DFT results

Crystal	Space group	Case	Method	Remark	Result
AuCl6Rb2Y	#225	-	DFT (PBE)	-	lattice constant a 10.76 Å; density 3.575 g/cm³; mean distance to the nearest neighbour 2.877 Å
Cs3O4Rb5	#8	Cm chemical order, 42% hetero-pairs	r2SCAN meta-GGA	doubtful: it includes the strain energy of another functional's geometry	energy relative to the Cm order with 58% unlike pairs 0.335 meV/atom
NiTi	#139	-	PW91	-	net magnetic moment 0.0 μB per atom
AlIn2P2Sb	#119	biaxial ε∥ = +1.5%, (001) plane	DFT (PBE)	-	strain normal to the (001) plane -1.642 %